Relaxed structures from a DFT study of Sr on Al's site in InAl3As4 (P-43m)

They can include metastable forms and reference structures, such as a clean host or a free molecule. Learned potentials proposed many of the starting structures, and made any amorphous part.

A periodic cell (Al17As24In6Sr, charge -1), relaxed in r2SCAN:
48
Lattice="-5.7807 -5.7807 5.7807 -5.7807 5.7807 5.7807 -5.7807 0 -11.5614" pbc="T T T"
As -7.299 -1.5 -10.04
As -10.104 -1.587 -7.223
As -7.534 1.263 -7.1
Al -8.603 -2.949 -5.793
In -5.789 -0.055 -5.761
Al -8.749 2.83 -5.762
As -9.833 -4.492 -4.438
As -7.275 -1.536 -4.234
As -10.094 1.487 -4.227
Sr -11.581 -2.81 -2.868
Al -2.893 -0.015 -2.892
Al -8.578 0.071 -2.862
Al -11.568 2.889 -2.889
Al -5.783 -2.89 -2.847
As -7.28 -4.3 -1.499
As -4.281 -1.497 -1.489
As -13.037 1.487 -1.547
As -7.206 1.581 -1.513
As -10.043 4.274 -1.527
As -9.745 -1.276 -1.273
In -11.53 0.034 0.021
In -5.8 -0.002 0.004
Al -8.665 2.905 -0.017
Al -8.577 -2.872 0.062
As -13.023 -1.579 1.434
As -10.025 -4.301 1.474
As -4.285 1.483 1.501
As -10.058 1.563 1.527
As -7.279 4.288 1.487
As -7.253 -1.481 1.583
Al -11.516 -2.888 2.821
Al -14.363 -0.082 2.847
Al -5.783 2.893 2.85
Al -2.986 -0.087 2.93
Al -8.671 0.045 2.89
Al -5.832 -2.896 2.958
As -10.086 -1.484 4.197
As -4.283 4.246 4.233
As -7.323 -4.305 4.305
As -7.286 1.563 4.253
Al -8.764 -2.874 5.719
In -11.541 -0.004 5.77
In -5.805 0.034 5.75
Al -8.678 2.905 5.798
In -5.766 5.734 5.759
As -7.59 -1.273 7.045
As -10.137 1.577 7.292
Al -8.761 0.069 8.637

A periodic cell (Al17As24In6Sr, charge +1), relaxed in r2SCAN with forces of up to 0.12 eV/Å left:
48
Lattice="-5.7807 -5.7807 5.7807 -5.7807 5.7807 5.7807 -5.7807 0 -11.5614" pbc="T T T"
Al -8.65 -0.043 -8.639
As -10.013 -1.589 -7.271
As -7.333 1.468 -7.29
Al -8.635 -3.018 -5.766
In -5.812 -0.022 -5.842
Al -8.712 2.759 -5.792
In -11.523 5.771 -5.718
As -10.02 -4.292 -4.254
As -7.258 -1.554 -4.295
As -13.053 4.242 -4.256
As -10.088 1.397 -4.23
Sr -11.587 -2.11 -2.874
Al -2.89 -0.059 -2.891
Al -8.511 0.025 -2.893
Al -11.566 2.84 -2.889
Al -5.795 -2.892 -2.844
As -7.291 -4.323 -1.511
As -4.272 -1.532 -1.488
As -13.04 1.395 -1.547
As -7.205 1.538 -1.483
As -10.067 4.236 -1.529
As -9.578 -1.202 -1.055
In -5.769 -0.036 0.02
Al -8.677 2.888 -0.035
Al -8.536 -3.012 0.14
In -11.582 0.011 0.124
As -10.059 -4.353 1.501
As -13.115 -1.579 1.483
As -4.27 1.46 1.517
As -10.046 1.554 1.536
As -7.287 4.249 1.486
As -7.233 -1.484 1.599
Al -11.548 -2.908 2.816
Al -5.766 2.889 2.848
Al -14.478 -0.035 2.86
Al -8.671 0.022 2.888
Al -5.807 -2.908 2.961
As -10.109 -1.493 4.168
As -7.287 -4.353 4.28
As -7.3 1.548 4.252
As -4.3 4.229 4.295
Al -8.806 -3.008 5.639
In -5.749 0.003 5.659
In -11.565 -0.041 5.752
Al -8.665 2.89 5.816
As -7.769 -1.189 6.83
As -10.148 1.548 7.26
Al -8.84 0.038 8.666

A periodic cell (Al17As24In6Sr, charge +1, atomic moments summing to 1.1 μB), relaxed in r2SCAN:
48
Lattice="-5.7807 -5.7807 5.7807 -5.7807 5.7807 5.7807 -5.7807 0 -11.5614" pbc="T T T"
Al -8.694 -0.067 -8.642
As -10.039 -1.602 -7.253
As -7.391 1.41 -7.253
Al -8.622 -2.991 -5.763
In -5.797 -0.024 -5.829
Al -8.723 2.788 -5.794
In -11.536 5.765 -5.731
As -9.959 -4.355 -4.291
As -7.256 -1.544 -4.286
As -13.065 4.249 -4.259
As -10.092 1.437 -4.236
Al -5.782 -2.891 -2.856
Sr -11.591 -2.323 -2.884
Al -2.89 -0.047 -2.89
Al -8.511 0.067 -2.925
Al -11.566 2.869 -2.888
As -7.273 -4.323 -1.521
As -4.271 -1.527 -1.493
As -13.038 1.435 -1.544
As -7.204 1.547 -1.485
As -10.055 4.243 -1.524
As -9.568 -1.155 -1.079
In -5.769 -0.034 0.011
Al -8.671 2.888 -0.021
Al -8.529 -3 0.114
In -11.599 0.025 0.105
As -10.047 -4.339 1.488
As -13.087 -1.593 1.47
As -10.043 1.536 1.534
As -4.286 1.459 1.529
As -7.29 4.256 1.49
As -7.24 -1.501 1.578
Al -11.537 -2.915 2.818
Al -14.431 -0.06 2.867
Al -8.671 0 2.889
Al -5.783 2.892 2.857
Al -5.816 -2.913 2.963
As -10.103 -1.506 4.197
As -7.303 1.537 4.248
As -7.297 -4.341 4.296
As -4.3 4.236 4.284
Al -8.815 -3.002 5.667
In -5.737 0.025 5.67
In -11.566 -0.036 5.767
Al -8.67 2.892 5.803
As -7.787 -1.136 6.84
As -10.146 1.558 7.266
Al -8.84 0.076 8.698

A periodic cell (Al17As24In6Sr, charge +3), relaxed in r2SCAN with forces of up to 0.11 eV/Å left:
48
Lattice="-5.7807 -5.7807 5.7807 -5.7807 5.7807 5.7807 -5.7807 0 -11.5614" pbc="T T T"
As -7.248 -1.488 -9.999
As -7.674 0.999 -6.716
In -11.464 0.072 -5.87
Al -8.618 -2.871 -5.674
In -5.529 -0.069 -5.724
In -11.562 -5.657 -5.644
Al -8.819 2.868 -5.58
As -7.145 -1.532 -4.274
As -10.148 1.443 -4.122
As -9.99 -3.963 -3.901
Al -5.798 2.852 -2.962
Sr -12.782 -2.834 -2.854
Al -8.558 -0.054 -2.947
Al -2.825 -0.021 -2.904
Al -11.596 2.907 -2.789
As -9.907 -1.814 -1.795
As -4.201 -1.52 -1.551
As -7.219 1.453 -1.53
As -9.954 4.248 -1.55
As -15.798 -1.445 -1.428
As -13.069 1.489 -1.437
Al -8.538 -2.954 -0.053
In -11.513 -0.16 -0.131
In -5.668 -0.001 -0.025
Al -8.58 2.86 -0.048
As -7.258 -1.452 1.434
As -10.001 1.428 1.367
As -9.952 -4.232 1.509
As -13.067 -1.503 1.473
As -7.232 4.275 1.474
As -4.178 1.544 1.566
Al -8.635 0.008 2.821
Al -5.883 -2.867 2.859
Al -14.351 0.052 2.945
Al -11.46 2.816 2.857
Al -5.751 2.956 2.899
Al -2.979 -0.146 2.951
As -10.096 -1.491 4.131
As -7.272 1.548 4.212
As -7.271 -4.261 4.304
As -4.327 -1.639 4.319
As -12.908 1.467 4.287
Al -8.789 -2.873 5.627
In -11.458 -0.035 5.784
Al -8.609 2.931 5.76
As -7.788 -0.936 6.781
As -10.104 1.641 7.259
Al -8.813 0.218 8.714

A periodic cell (Al17As24In6Sr, charge +3, atomic moments summing to 1.1 μB), relaxed in r2SCAN with forces of up to 0.11 eV/Å left:
48
Lattice="-5.7807 -5.7807 5.7807 -5.7807 5.7807 5.7807 -5.7807 0 -11.5614" pbc="T T T"
As -7.662 0.962 -6.744
In -11.43 0.061 -5.857
In -11.47 -5.727 -5.716
Al -8.644 -2.918 -5.734
In -5.53 -0.09 -5.707
Al -8.769 2.86 -5.603
As -7.248 -1.519 -4.264
As -13.004 4.29 -4.271
As -9.987 -4.2 -4.155
As -10.128 1.475 -4.132
Sr -12.449 -2.859 -2.854
Al -8.6 -0.005 -2.861
Al -2.821 -0.02 -2.887
Al -5.781 2.848 -2.942
Al -11.599 2.919 -2.815
As -9.944 -1.569 -1.552
As -7.224 -4.272 -1.524
As -15.751 -1.513 -1.486
As -4.209 -1.51 -1.53
As -13.059 1.496 -1.477
As -7.204 1.485 -1.496
As -9.961 4.24 -1.539
In -11.51 -0.049 -0.054
Al -8.592 -2.899 -0.022
In -5.694 -0.015 -0.006
Al -8.583 2.878 -0.027
As -10.006 1.504 1.437
As -9.959 -4.255 1.53
As -13.025 -1.518 1.478
As -7.261 -1.456 1.473
As -4.173 1.52 1.547
As -7.225 4.275 1.499
Al -8.647 0.021 2.84
Al -5.888 -2.888 2.87
Al -2.954 -0.164 2.897
Al -14.378 0.009 2.876
Al -11.474 2.86 2.883
Al -5.719 2.925 2.877
As -10.096 -1.464 4.159
As -7.284 1.558 4.223
As -7.254 -4.301 4.304
As -4.316 -1.634 4.279
Al -8.768 -2.905 5.628
In -11.52 0.003 5.752
Al -8.616 2.928 5.785
As -7.751 -0.976 6.768
As -10.114 1.619 7.245
Al -8.787 0.178 8.69

A periodic cell (Al17As24In6Sr, atomic moments summing to 0.5 μB), relaxed in r2SCAN:
48
Lattice="-5.7807 -5.7807 5.7807 -5.7807 5.7807 5.7807 -5.7807 0 -11.5614" pbc="T T T"
Al -8.689 -0.06 -8.636
As -7.375 1.419 -7.261
As -10.034 -1.589 -7.241
Al -8.624 -3.004 -5.761
In -5.807 -0.03 -5.825
Al -8.724 2.774 -5.794
In -11.529 5.759 -5.735
As -9.98 -4.346 -4.284
As -7.263 -1.542 -4.274
As -13.064 4.246 -4.257
As -10.09 1.418 -4.236
Sr -11.584 -2.272 -2.877
Al -8.531 0.044 -2.878
Al -2.89 -0.044 -2.892
Al -11.567 2.849 -2.889
Al -5.785 -2.882 -2.844
As -7.278 -4.319 -1.512
As -4.272 -1.516 -1.48
As -13.04 1.417 -1.541
As -7.198 1.558 -1.499
As -10.058 4.239 -1.526
As -9.602 -1.213 -1.101
In -5.791 -0.029 0.018
Al -8.671 2.884 -0.025
Al -8.538 -2.98 0.12
In -11.559 0.017 0.098
As -10.049 -4.341 1.487
As -13.093 -1.58 1.457
As -4.284 1.462 1.516
As -10.053 1.555 1.541
As -7.286 4.267 1.476
As -7.237 -1.501 1.602
Al -11.543 -2.897 2.807
Al -5.78 2.899 2.845
Al -14.44 -0.053 2.858
Al -8.67 0.019 2.888
Al -5.807 -2.9 2.972
As -10.103 -1.505 4.171
As -7.292 1.554 4.241
As -7.296 -4.342 4.293
As -4.297 4.237 4.275
Al -8.805 -2.98 5.66
In -5.777 0.015 5.678
In -11.547 -0.031 5.755
Al -8.67 2.886 5.806
As -7.746 -1.201 6.871
As -10.147 1.56 7.278
Al -8.818 0.048 8.657

A periodic cell (Al17As24In6Sr, charge +2, atomic moments summing to 0.5 μB), relaxed in r2SCAN:
48
Lattice="-5.7807 -5.7807 5.7807 -5.7807 5.7807 5.7807 -5.7807 0 -11.5614" pbc="T T T"
As -7.642 1.012 -6.776
In -11.434 0.087 -5.889
In -11.479 -5.73 -5.725
Al -8.65 -2.925 -5.709
In -5.599 -0.12 -5.669
Al -8.766 2.872 -5.623
As -13.016 4.284 -4.277
As -7.242 -1.563 -4.22
As -10.026 -4.196 -4.147
As -10.118 1.472 -4.15
Sr -12.505 -2.825 -2.856
Al -8.593 -0.016 -2.874
Al -2.84 -0.02 -2.897
Al -5.788 2.859 -2.941
Al -11.601 2.911 -2.821
As -7.236 -4.302 -1.496
As -9.948 -1.552 -1.534
As -15.757 -1.5 -1.501
As -4.223 -1.515 -1.531
As -13.063 1.498 -1.468
As -7.217 1.489 -1.497
As -9.994 4.245 -1.526
Al -8.601 -2.908 -0.013
In -11.519 -0.046 -0.034
In -5.692 -0.005 -0.008
Al -8.606 2.877 -0.023
As -9.987 -4.259 1.52
As -13.05 -1.507 1.493
As -7.263 -1.459 1.471
As -10.016 1.502 1.459
As -4.175 1.526 1.532
As -7.237 4.28 1.482
Al -8.637 0.021 2.845
Al -5.871 -2.882 2.867
Al -2.944 -0.142 2.902
Al -14.414 0.016 2.895
Al -11.515 2.84 2.913
Al -5.725 2.939 2.86
As -10.087 -1.478 4.163
As -7.256 1.567 4.203
As -7.255 -4.301 4.29
As -4.305 -1.623 4.288
Al -8.751 -2.898 5.626
In -11.516 -0.006 5.761
Al -8.618 2.92 5.762
As -7.722 -0.98 6.777
As -10.106 1.616 7.245
Al -8.781 0.183 8.68

A periodic cell (Al17As24In6Sr, charge +2, atomic moments summing to 1.6 μB), relaxed in r2SCAN:
48
Lattice="-5.7807 -5.7807 5.7807 -5.7807 5.7807 5.7807 -5.7807 0 -11.5614" pbc="T T T"
As -7.695 1.004 -6.809
In -11.473 0.056 -5.856
In -11.501 -5.738 -5.725
Al -8.638 -2.919 -5.747
In -5.573 -0.062 -5.743
Al -8.805 2.866 -5.636
As -7.24 -1.502 -4.293
As -13.041 4.288 -4.272
As -9.963 -4.26 -4.213
As -10.137 1.472 -4.154
Al -8.56 0.043 -2.9
Al -2.85 -0.028 -2.891
Sr -12.19 -2.786 -2.755
Al -11.611 2.909 -2.839
As -9.988 4.245 -1.555
As -7.226 -4.29 -1.531
As -15.801 -1.517 -1.499
As -4.236 -1.516 -1.526
As -13.069 1.489 -1.491
As -7.204 1.522 -1.5
As -9.814 -1.433 -1.428
Al -8.549 -2.923 0.018
In -11.523 -0.013 -0.026
In -5.72 -0.013 -0.013
Al -8.615 2.891 -0.028
As -13.04 -1.537 1.449
As -9.975 -4.26 1.516
As -7.255 -1.456 1.504
As -10.016 1.519 1.465
As -4.226 1.513 1.534
As -7.25 4.282 1.484
Al -11.556 -2.907 2.827
Al -5.875 -2.901 2.895
Al -3 -0.156 2.885
Al -14.376 -0.012 2.865
Al -8.656 0.02 2.863
Al -11.516 2.878 2.882
Al -5.769 2.914 2.871
As -10.1 -1.481 4.168
As -7.284 1.543 4.244
As -7.281 -4.31 4.301
As -4.336 -1.632 4.302
Al -8.786 -2.918 5.645
In -11.527 -0.008 5.755
Al -8.645 2.913 5.782
As -7.738 -1.06 6.84
As -10.132 1.599 7.251
Al -8.807 0.149 8.69

A periodic cell (Al17As24In6Sr, charge +1, atomic moments summing to 1.1 μB), relaxed in r2SCAN:
48
Lattice="-5.7807 -5.7807 5.7807 -5.7807 5.7807 5.7807 -5.7807 0 -11.5614" pbc="T T T"
As -7.289 -1.493 -10.02
As -7.739 1.072 -6.845
Al -8.522 -2.852 -5.867
In -5.682 -0.083 -5.672
Al -8.786 2.93 -5.671
As -9.586 -4.687 -4.681
As -7.261 -1.539 -4.214
As -10.096 1.465 -4.207
Sr -11.554 -3.454 -2.866
Al -2.87 -0.027 -2.884
Al -11.546 2.908 -2.878
Al -8.609 0.032 -2.842
As -12.997 1.466 -1.552
As -7.241 -4.291 -1.485
As -9.892 -1.473 -1.469
As -4.261 -1.511 -1.5
As -7.224 1.537 -1.499
As -10.013 4.286 -1.527
Al -8.584 -2.85 0.018
In -11.466 -0.023 -0.046
In -5.775 -0.02 -0.004
Al -8.632 2.892 0.005
As -12.944 -1.587 1.447
As -9.982 -4.273 1.497
As -7.247 -1.49 1.55
As -10.024 1.507 1.492
As -4.278 1.493 1.503
As -7.259 4.274 1.512
Al -11.489 -2.927 2.887
Al -5.815 -2.929 2.908
Al -14.249 -0.117 2.908
Al -3.059 -0.122 2.885
Al -8.649 0.016 2.896
Al -11.51 2.846 2.912
Al -5.795 2.851 2.886
As -10.049 -1.492 4.241
As -4.259 4.239 4.232
As -7.321 -4.274 4.297
As -4.359 -1.593 4.348
As -7.277 1.508 4.303
In -5.836 5.705 5.689
Al -8.715 -2.85 5.774
In -11.519 -0.023 5.795
In -5.836 -0.025 5.836
Al -8.67 2.892 5.789
As -7.407 -1.473 7.262
As -10.075 1.538 7.295
Al -8.694 0.031 8.634

A periodic cell (Al17As24In6Sr, charge +1, atomic moments summing to 1.1 μB), relaxed in r2SCAN:
48
Lattice="-5.7807 -5.7807 5.7807 -5.7807 5.7807 5.7807 -5.7807 0 -11.5614" pbc="T T T"
As -7.705 1.067 -6.899
In -11.53 -5.759 -5.725
Al -8.704 -2.974 -5.719
In -5.703 -0.113 -5.734
Al -8.837 2.853 -5.673
As -10.085 -4.261 -4.197
As -7.292 -1.56 -4.248
As -10.164 1.453 -4.175
Al -8.585 0.041 -2.899
Al -2.908 -0.042 -2.895
Al -5.799 -2.914 -2.841
Al -11.648 2.879 -2.836
Sr -12.03 -2.627 -2.558
As -7.297 -4.324 -1.509
As -4.29 -1.522 -1.501
As -13.115 1.458 -1.489
As -7.23 1.535 -1.506
As -10.047 4.235 -1.546
As -9.765 -1.304 -1.28
In -11.551 0.042 0.046
In -5.789 -0.025 -0.002
Al -8.669 2.878 -0.027
Al -8.591 -2.938 0.051
As -13.087 -1.538 1.449
As -10.052 -4.298 1.496
As -7.283 -1.483 1.544
As -10.057 1.546 1.522
As -4.29 1.481 1.521
As -7.301 4.263 1.487
Al -11.577 -2.894 2.826
Al -14.468 -0.01 2.841
Al -5.89 -2.926 2.92
Al -3.019 -0.151 2.872
Al -8.684 0.019 2.879
Al -5.804 2.893 2.868
As -10.112 -1.496 4.183
As -7.328 -4.342 4.296
As -4.347 -1.644 4.306
As -7.305 1.531 4.258
As -4.297 4.253 4.274
Al -8.801 -2.951 5.671
In -5.748 0.012 5.709
In -11.57 -0.034 5.759
Al -8.685 2.891 5.788
As -7.706 -1.176 6.907
As -10.164 1.567 7.257
As -7.298 4.259 7.286
Al -8.833 0.095 8.664

A periodic cell (Al17As24In6Sr, charge +1), relaxed in r2SCAN with forces of up to 0.14 eV/Å left:
48
Lattice="-5.7807 -5.7807 5.7807 -5.7807 5.7807 5.7807 -5.7807 0 -11.5614" pbc="T T T"
As -7.277 -1.461 -10.035
As -7.736 1.065 -6.831
Al -8.523 -2.847 -5.876
In -11.611 -0.03 -5.698
In -5.692 -0.07 -5.635
Al -8.791 2.907 -5.648
As -9.572 -4.686 -4.696
As -7.28 -1.542 -4.206
As -10.115 1.489 -4.185
Sr -11.562 -3.709 -2.897
Al -2.868 -0.002 -2.881
Al -11.552 2.928 -2.873
Al -8.656 0.021 -2.829
As -12.993 1.491 -1.557
As -7.237 -4.275 -1.485
As -9.964 -1.548 -1.528
As -4.254 -1.496 -1.506
As -7.257 1.537 -1.5
As -10.024 4.317 -1.513
In -11.471 -0.041 -0.08
Al -8.602 -2.83 0.005
In -5.779 -0.007 -0.014
Al -8.643 2.906 0.013
As -9.992 -4.246 1.511
As -12.959 -1.578 1.452
As -7.249 -1.479 1.537
As -10.032 1.496 1.477
As -4.283 1.51 1.497
As -7.264 4.29 1.516
Al -11.505 -2.918 2.907
Al -5.805 -2.92 2.888
Al -14.252 -0.098 2.911
Al -3.055 -0.097 2.879
Al -8.651 0.022 2.896
Al -11.5 2.847 2.904
Al -5.803 2.851 2.889
As -4.229 4.216 4.225
As -7.303 -4.252 4.295
As -4.347 -1.573 4.337
As -10.049 -1.486 4.253
As -7.274 1.501 4.312
In -5.803 5.706 5.653
Al -8.695 -2.826 5.791
In -11.514 -0.009 5.803
Al -8.661 2.905 5.785
As -7.339 -1.525 7.313
As -10.048 1.538 7.301
Al -8.653 0.019 8.631

A periodic cell (Al17As24In6Sr, atomic moments summing to 0.5 μB), relaxed in r2SCAN with forces of up to 0.13 eV/Å left:
48
Lattice="-5.7807 -5.7807 5.7807 -5.7807 5.7807 5.7807 -5.7807 0 -11.5614" pbc="T T T"
As -7.355 1.427 -7.288
As -10.1 -1.554 -7.218
Al -8.557 -2.925 -5.884
In -5.864 -0.024 -5.784
Al -8.692 2.801 -5.821
As -9.628 -4.802 -4.74
As -10.062 1.457 -4.289
As -7.325 -1.546 -4.234
Sr -11.032 -2.919 -3.048
Al -2.912 -0.041 -2.874
Al -8.596 0.085 -2.855
Al -11.519 2.868 -2.933
Al -5.802 -2.891 -2.843
As -13.01 1.457 -1.6
As -7.326 -4.3 -1.5
As -4.303 -1.518 -1.47
As -7.227 1.562 -1.48
As -10.082 4.254 -1.491
As -9.735 -1.188 -1.147
In -5.819 -0.03 0.025
Al -8.696 2.879 0.013
Al -8.604 -2.91 0.107
In -11.619 0.035 0.072
As -10.055 -4.344 1.491
As -13.017 -1.641 1.473
As -1.549 -1.549 1.545
As -4.3 1.452 1.508
As -7.307 4.255 1.512
As -7.26 -1.515 1.605
As -10.088 1.536 1.555
Al -11.488 -2.927 2.88
Al -14.349 -0.168 2.909
Al -8.696 0.008 2.909
Al -2.948 -0.045 2.947
Al -5.806 2.837 2.857
Al -5.794 -2.922 2.959
As -4.294 4.195 4.219
As -7.339 -4.294 4.297
As -10.077 -1.502 4.261
As -7.315 1.516 4.278
In -5.897 5.634 5.691
Al -8.742 -2.889 5.786
In -11.591 -0.032 5.785
In -5.877 -0.017 5.798
Al -8.71 2.865 5.805
As -7.449 -1.467 7.231
As -10.131 1.509 7.296
Al -8.743 -0.006 8.631

A periodic cell (Al17As24In6Sr, charge +3), relaxed in r2SCAN:
48
Lattice="-5.7807 -5.7807 5.7807 -5.7807 5.7807 5.7807 -5.7807 0 -11.5614" pbc="T T T"
As -7.293 -1.492 -10.033
As -7.764 1.02 -6.789
Al -8.529 -2.844 -5.875
In -5.644 -0.052 -5.675
Al -8.796 2.927 -5.66
As -9.549 -4.714 -4.709
As -7.289 -1.525 -4.223
As -10.133 1.437 -4.196
Sr -11.553 -3.438 -2.85
Al -2.863 -0.021 -2.877
Al -11.557 2.951 -2.878
Al -8.6 0.059 -2.846
As -12.987 1.434 -1.56
As -7.231 -4.275 -1.513
As -4.253 -1.49 -1.499
As -7.219 1.549 -1.491
As -10.013 4.283 -1.521
As -9.851 -1.448 -1.439
Al -8.564 -2.881 0.019
In -11.464 -0.037 -0.037
In -5.781 -0.026 -0.003
Al -8.627 2.893 0.005
As -12.958 -1.587 1.443
As -9.978 -4.253 1.516
As -7.253 -1.492 1.542
As -10.009 1.51 1.497
As -4.284 1.492 1.519
As -7.271 4.291 1.5
Al -11.491 -2.916 2.902
Al -5.819 -2.938 2.89
Al -14.251 -0.112 2.925
Al -3.063 -0.13 2.884
Al -8.655 -0.011 2.897
Al -11.479 2.867 2.905
Al -5.821 2.855 2.876
As -4.234 4.212 4.209
As -7.308 -4.269 4.3
As -10.045 -1.502 4.253
As -7.299 1.507 4.288
As -4.375 -1.609 4.351
In -5.82 5.716 5.694
Al -8.724 -2.878 5.779
In -11.506 -0.019 5.789
In -5.858 -0.039 5.82
Al -8.677 2.892 5.779
As -7.422 -1.473 7.256
As -10.077 1.548 7.286
Al -8.707 0.039 8.618

A periodic cell (Al17As24In6Sr, charge +2, atomic moments summing to 1.6 μB), relaxed in r2SCAN:
48
Lattice="-5.7807 -5.7807 5.7807 -5.7807 5.7807 5.7807 -5.7807 0 -11.5614" pbc="T T T"
As -10.025 4.208 -7.307
As -10.085 -1.626 -7.234
As -7.619 1.096 -6.924
Al -8.536 -2.913 -5.814
In -11.501 0.025 -5.815
In -5.633 -0.079 -5.718
Al -8.752 2.862 -5.681
As -9.725 -4.564 -4.483
As -13.049 4.237 -4.255
As -7.241 -1.543 -4.24
As -10.08 1.45 -4.184
Sr -11.742 -3.005 -2.949
Al -2.854 -0.064 -2.872
Al -8.557 0.025 -2.866
Al -5.726 2.832 -2.916
Al -11.552 2.88 -2.867
As -7.241 -4.31 -1.502
As -4.243 -1.541 -1.489
As -12.999 1.443 -1.529
As -7.201 1.517 -1.481
As -10.002 4.221 -1.517
As -9.796 -1.412 -1.363
In -11.502 -0.032 0.009
In -5.758 -0.05 0.008
Al -8.63 2.857 0.001
Al -8.558 -2.934 0.052
As -9.971 -4.306 1.529
As -12.983 -1.6 1.467
As -10.017 1.505 1.516
As -4.251 1.462 1.525
As -7.26 4.245 1.505
As -7.248 -1.499 1.557
Al -5.828 -2.929 2.927
Al -14.307 -0.124 2.925
Al -2.979 -0.145 2.88
Al -8.654 -0.009 2.894
Al -11.512 2.851 2.922
Al -5.773 2.854 2.865
As -10.075 -1.508 4.216
As -7.287 -4.324 4.301
As -7.285 1.514 4.267
Al -8.763 -2.946 5.702
In -11.528 -0.04 5.787
Al -8.655 2.866 5.805
In -5.786 5.709 5.763
As -7.64 -1.212 6.977
As -10.111 1.548 7.289
Al -8.766 0.076 8.7

A periodic cell (Al17As24In6Sr, atomic moments summing to 0.5 μB), relaxed in r2SCAN with forces of up to 0.16 eV/Å left:
48
Lattice="-5.7807 -5.7807 5.7807 -5.7807 5.7807 5.7807 -5.7807 0 -11.5614" pbc="T T T"
As -7.646 1.059 -6.856
In -11.456 0.083 -5.867
Al -8.644 -2.947 -5.722
In -5.667 -0.113 -5.692
Al -8.756 2.865 -5.672
As -10.001 -4.307 -4.253
As -13.034 4.286 -4.282
As -7.254 -1.555 -4.212
As -10.103 1.493 -4.163
Al -2.867 -0.013 -2.896
Sr -12.178 -2.821 -2.841
Al -8.604 0.004 -2.838
Al -11.603 2.899 -2.837
As -7.265 -4.299 -1.491
As -15.779 -1.525 -1.536
As -9.931 -1.475 -1.474
As -4.248 -1.508 -1.509
As -13.053 1.487 -1.474
As -7.216 1.527 -1.502
As -10.009 4.256 -1.531
Al -8.619 -2.862 -0.002
In -17.242 0.002 0.014
In -11.456 -0.007 -0.016
In -5.736 -0.003 -0.003
Al -8.629 2.892 -0.014
As -10.006 -4.27 1.498
As -13.032 -1.513 1.453
As -7.269 -1.466 1.511
As -10.03 1.541 1.505
As -4.221 1.508 1.517
As -7.252 4.296 1.478
Al -11.563 -2.9 2.824
Al -5.752 2.925 2.847
Al -5.866 -2.888 2.904
Al -2.963 -0.128 2.902
Al -14.406 -0.01 2.852
Al -8.645 0.039 2.871
Al -11.543 2.858 2.932
As -10.089 -1.486 4.173
As -7.248 1.569 4.226
As -7.278 -4.318 4.299
As -4.313 -1.621 4.301
Al -8.752 -2.895 5.661
In -11.522 0.002 5.758
Al -8.636 2.911 5.777
As -7.682 -1.058 6.837
As -10.12 1.603 7.268
Al -8.761 0.138 8.665

A periodic cell (Al17As24In6Sr, charge +2, atomic moments summing to 1.6 μB), relaxed in r2SCAN with forces of up to 0.18 eV/Å left:
48
Lattice="-5.7807 -5.7807 5.7807 -5.7807 5.7807 5.7807 -5.7807 0 -11.5614" pbc="T T T"
As -7.639 1.115 -6.95
Al -8.643 -2.947 -5.761
In -5.639 -0.076 -5.776
Al -8.793 2.869 -5.694
As -9.971 -4.312 -4.279
As -7.253 -1.516 -4.303
As -13.048 4.265 -4.289
As -10.121 1.47 -4.199
Al -2.87 -0.033 -2.901
Al -8.518 0.088 -2.941
Al -11.595 2.892 -2.868
Sr -11.852 -2.65 -2.64
As -10.002 4.239 -1.566
As -7.268 -4.294 -1.541
As -4.248 -1.521 -1.515
As -13.068 1.483 -1.528
As -7.189 1.547 -1.506
As -9.646 -1.205 -1.205
In -17.302 0.008 0.028
In -11.579 0.05 0.043
In -5.744 -0.026 -0.013
Al -8.638 2.886 -0.034
Al -8.523 -2.945 0.075
As -10.006 -4.292 1.489
As -13.044 -1.56 1.451
As -7.233 -1.475 1.545
As -10.024 1.544 1.508
As -4.25 1.495 1.516
As -7.273 4.259 1.484
Al -11.529 -2.901 2.82
Al -14.41 -0.022 2.834
Al -5.835 -2.919 2.922
Al -2.978 -0.136 2.853
Al -8.662 0.009 2.874
Al -11.542 2.897 2.902
Al -5.774 2.89 2.862
As -10.091 -1.488 4.188
As -7.289 -4.33 4.286
As -4.298 -1.618 4.292
As -7.29 1.527 4.25
As -4.261 4.247 4.261
Al -8.777 -2.948 5.656
In -5.712 0.02 5.699
In -11.561 -0.025 5.751
Al -8.66 2.893 5.784
As -7.693 -1.155 6.896
As -10.134 1.563 7.247
Al -8.806 0.105 8.679
